First-principles data

At the r²SCAN+rVV10 level, sodium indate (R-3m) shows an effective mass of electrons of 0.31 m0.
At the DFT-r2SCAN level, BaCd2As2 (I4/mmm) shows an effective mass of electrons of 0.30 m0.
At the r²SCAN+rVV10 level, CaCuICl2 (P-3m1) shows an effective mass of electrons of 0.96 m0.
At the DFT-PBE level, In6Te5Se4 (P31m) shows an effective mass of electrons of 0.12 m0.
At the DFT-r2SCAN level, lanthanum oxytelluride (I4/mmm) shows an effective mass of electrons of 1.86 m0.
According to DFT-r2SCAN, strontium metatantalate (P4/mmm) has an effective mass of electrons of 0.45 m0.
At the DFT-r2SCAN level, Pb2ZrTiO6 (R3m) shows an effective mass of electrons of 1.68 m0.
At the r²SCAN+rVV10 level, InSb2Se4Br (C2/m) shows an effective mass of electrons of 0.31 m0.
According to DFT-r2SCAN, half-Heusler lithium zinc phosphide has an effective mass of electrons of 0.33 m0.
At the r²SCAN+rVV10 level, Mg2InTe2I3 (P3m1) shows an effective mass of electrons of 0.50 m0.
According to r²SCAN+rVV10, lithium tellurite (P21/c) has an effective mass of electrons of 1.73 m0.
At the r²SCAN+rVV10 level, PbSb2O6-type strontium metaantimonate shows an effective mass of electrons of 0.42 m0.